Calculated properties

Within HSE06, Hg3Zn5S6Se2 (P3m1) (ε_biax = -1.6% in the (0001) plane) is found to have a theoretical smallest direct gap of 0.577 eV.
Within HSE06+D3(BJ), ZrPt2Se6 (C2/m) is found to have a theoretical smallest direct gap of 1.394 eV.